Computed values

When an O atom (bonded to 1 In, 1 Ga and 1 Zn; 3.45 Å from the defect) at interstitial H (charge -1; as a hydroxyl; nearest metals Ga at 2.6 Å, In at 2.7 Å, In at 2.8 Å, In at 3.0 Å and In at 3.4 Å) in amorphous In-Ga-Zn oxide (In:Ga:Zn = 3:2:1) is calculated with r2SCAN meta-GGA (remark: not checked against measurements; a learned potential made the glass; it may ionize in a larger cell; metals trap two of the electrons, and in HSE06 such forms are almost never as stable as charge +1; without the cell's charged background, about 0.2 eV higher per unit of positive charge; with the core hole its sign may differ), the initial-state oxygen 1s core-electron binding energy minus its mean value in the film without defects is -0.48 eV and the initial-state O 1s core-level binding energy shift relative to the same atom in the defect-free structure is -0.34 eV.
When an O atom (bonded to 1 In, 1 Ga and 1 Zn; 2.03 Å from the defect) at interstitial H (charge +1; as a hydroxyl; nearest metals Zn at 2.3 Å, Zn at 2.6 Å, In at 2.7 Å, Ga at 2.7 Å and Zn at 2.7 Å) in InGaZnO4 (amorphous, quench rate = 270 K/ps) is calculated with r2SCAN meta-GGA (remark: not checked against measurements; a learned potential made the glass; without the cell's charged background, about 0.2 eV higher per unit of positive charge; with the core hole its sign may differ), the initial-state oxygen 1s core-electron binding energy minus its mean value in the film without defects is 0.14 eV and the initial-state O 1s core-level binding energy shift relative to the same atom in the defect-free structure is 0.51 eV.